AlNiSc [P31m], Ga_Al, 1 in every 9 substituted by PET-OMAD-S (machine-learned potential) -> substitution energy -0.20 eV
Nb2Pt(101) slab [I4/mcm], film 12.0 angstroms in thickness by hybrid DFT (HSE06) -> theoretical band gap 0.00 eV [measured: bulk Nb2Pt (P42/mnm): band gap = 0 eV (a metal, no gap)]
AlCa6Zn(100) slab [I4/mmm], film 13.2 angstroms in thickness by DFT-PBEsol -> work function 2.98 eV
Al2CN2Ti5 [R-3m] by HISS -> density of states within about 0.4 eV of the Fermi level 0.330 states/eV per atom
MnTaTe2 [P21/c] by rVV10 -> lattice constant a 8.344 Å, lattice constant b 6.245 Å, lattice constant c 8.013 Å, density 8.629 g/cm³, mean distance to the nearest neighbour 2.541 Å, β of the conventional cell 115.1 °
CuNi4 [I4/mmm] by MACE-MPA-0 (machine-learned potential) -> volume 11.1 Å³/atom
W2MoVO8 [Cmm2] by DFT (r2SCAN) -> density of states within about 0.4 eV of the Fermi level 0.355 states/eV per atom
smirnite (Bi2O5Te), P_Bi (3-fold site), 1 in every 8 substituted by HSE06+D3(BJ) -> substitution energy -1.09 eV
CGeSi2 [C2/m] by DFT-PBEsol -> shortest distance between two atoms 1.520 Å
ZrNb3C3 [R3m] by hybrid DFT (HSE06) (remark: doubtful: it includes the strain energy of another functional's geometry) -> formation energy -0.65 eV/atom
Al2CdIr [Cmcm] by PET-MAD-S 1.6 (machine-learned potential) -> volume 17.2 Å³/atom
Mg4IrCu [P4/mmm], (110) surface, 9.1 Å film by PET-OMat-S (machine-learned potential) -> surface energy 1.12 J/m2
Sc8BiSb3S4 [Fmm2] by hybrid DFT (HSE06) -> density of states within about 0.4 eV of the Fermi level 0.375 states/eV per atom, energy of mixing from Sc2SbS and Sc2BiS in the Pmmn structure 1.268 meV/atom
Pd13Si2 [P-1] by DFT (r2SCAN) -> lattice constant a 5.004 Å, lattice constant b 6.448 Å, lattice constant c 7.477 Å, density 10.84 g/cm³, mean distance to the nearest neighbour 2.453 Å, shortest distance between two atoms 2.334 Å
FrScSe2(11-20) slab [P63/mmc], film 4.0 angstroms in thickness by r²SCAN+D3(BJ)+SOC (remark: doubtful: it includes the strain energy of another functional's geometry) -> surface energy 0.31 J/m2
2H-S2W, Mn_W, 1 in every 8 substituted by rVV10 -> substitution energy 1.60 eV
BaNi2SbSn [P4/nmm], neutral v_Sb, relative to the pure elements, supercell of 30 atoms by hybrid DFT (HSE06) (remark: doubtful: it includes the strain energy of another functional's geometry) -> formation energy 1.75 eV
LaSe2(001) slab [P21/c], film 16.8 angstroms in thickness by HLE17 -> electron affinity 4.94 eV
Mg2Cd2S3Te [R3m] by hybrid DFT (HSE06) -> theoretical band gap 1.39 eV
tetragonal BaNi2P4 by PBEsol+DMFT -> largest lasting moment of a d shell in the paramagnet 0.056 μB, largest instantaneous moment of a d shell 0.976 μB, mass enhancement of the quasiparticles 1.145
CuFe2Ni2Ru [C2] by PET-OMat-S (machine-learned potential) -> shear modulus (Hill average) 74.42 GPa, Young's modulus (Hill average) 190.3 GPa, highest zone-centre vibration of the computed cell 271.9 cm⁻¹, energy of mixing from Ru3Ni2Cu and Fe3Ni2Cu in the C2 structure 13.11 meV/atom, Poisson's ratio (Hill average) 0.279, longitudinal speed of sound in a polycrystal 5.100 km/s
Nb2WMo6 [C2/m], (100) surface, 18.2 Å film by DFT-PBEsol -> density of states within about 0.2 eV of the Fermi level 0.703 states/eV per atom
Ba2GaInO5 [Ima2] by DFT (r2SCAN) -> electron effective mass 0.29 m_e
Ba2SrZn(110) slab [P4mm], film 11.4 angstroms in thickness by DFT-PBEsol -> density of states within about 0.2 eV of the Fermi level 1.307 states/eV per atom